Simulation summary

Task: estimate the DFT-PBEsol result for HfAl<sub>2</sub>Mn<sub>3</sub> (P4/mmm, no. 123) (shear strain of +1.8% between the [100] and [001] directions) (remark: doubtful: it relaxed to a cell whose proportions differ from the given one's by over 8%).
Answer: calculated band gap 0.00 eV

Task: estimate the sX-LDA result for Ga<sub>4</sub>CN<sub>2</sub>O (I-42m, no. 121).
Answer: calculated band gap 2.28 eV

Q: What does r²SCANh give for rhombohedral BaTiO<sub>3</sub> (R3m, no. 160) (+0.8% (0001) biaxial strain)?
A: The calculated band gap is 3.76 eV.
Experimentally, unstrained BaTiO3 (perovskite, P4mm) has a band gap of 3.22 eV.

Task: estimate the HISS result for khatyrkite (Al<sub>2</sub>Cu).
Answer: calculated band gap 0.00 eV
As measured, it has a band gap of 0 eV (Al2Cu type, a metal, no gap).